| Compound | Symmetry | Case | Functional | Mean nearest-neighbour distance [Å] | Minimum first-shell distance around Sr [Å] | Longest Sr–neighbour distance in the first coordination sphere [Å] |
|---|---|---|---|---|---|---|
| HfO$_6$Sr$_2$Ti | Amm2, no. 38 | +1.2% shear strain between [001] and [100] | PBE | 2.087 | 2.663 | 3.156 |